Computed values

Calculations on tetragonal Ba-Tl compound Ba3Tl2 (space group I4/mmm, #139) with rev-vdW-DF2 yield a computed band gap of 0.00 eV.
With hybrid DFT (HSE06), we obtain for orthorhombic Zr3O3N2 (space group Cmcm, #63) a computed band gap of 4.08 eV.
Calculations on monoclinic GaB15Se16 (space group Cm, #8) with DD-RSH-CAM with spin-orbit coupling yield a computed band gap of 2.88 eV.
Calculations on NiBi2 (space group C2/m) with r2SCAN+rVV10 yield a computed band gap of 0.00 eV.
Calculations on rhombohedral calcium tin telluride (Ca3SnTe4) (space group R-3m, #166) with hybrid DFT (HSE06) yield a computed band gap of 1.92 eV.
With G0W0 with spin-orbit coupling, we obtain for CaGa2As2 (space group R-3m) a computed band gap of 0.54 eV.
Calculations on tetragonal strontium calcium fluoride (SrCa2F6) (space group I4/mmm, #139) with hybrid DFT (HSE06) yield a computed band gap of 9.16 eV.
With hybrid DFT (HSE06), we obtain for monoclinic Bi7FeAl8B16O48 (space group C2, #5) a computed band gap of 3.37 eV.